First-principles data

Formula  Space group  System  Method  Result
strontium calcium zinc arsenide SrCaZnAs₂  Cmc2₁  ε_biax = +1.6% in the (100) plane  HSE06  calculated smallest direct gap 1.318 eV; energy relative to the unstrained cell 3.470 meV/atom; mean in-plane stress, positive in tension 1.346 GPa
Ba2CuO3  Immm  -0.5% uniaxial strain along [001]  PET-MAD-S 1.6 (machine-learned potential)  lowest optical phonon at the zone centre (negative if imaginary) 92.17 cm⁻¹